Simulation summary

amorphous oxide with a metal composition of In:Ga:Zn = 3:2:1, Zn atom (bonded to 4 O; 2.57 Å from the defect) at interstitial H (charge +1; as a hydroxyl; nearest metals Ga at 2.4 Å, Zn at 2.4 Å, Zn at 2.6 Å, In at 2.6 Å and In at 2.7 Å) | DFT (r2SCAN) (remark: such values missed their lab check; a learned potential made the glass) | C_Q (e²qQ/h) of ⁶⁷Zn: 32.3 MHz | η (EFG): 0.70